First-principles data

compound  space group  system  theory  remark  result
CsK3Se2  P-4m2  -  HSE06  -  theoretical electronic band gap 2.65 eV
tetragonal Sc₂Se  P4/nmm, tetragonal  -  HSE03  without LO-TO splitting  ω_max(Γ) 248 1/cm
rhombohedral ordered HgSe₀.₅Te₀.₅  R3m, rhombohedral  -  SG4  without LO-TO splitting  ω_max(Γ) 167 1/cm
monoclinic ScAg₃As₂O₈  C2/m, monoclinic  under 8 GPa pressure  HSE06  -  maximum distance from Sc to its first-shell neighbors 2.081 Å; relative volume change -7.136 %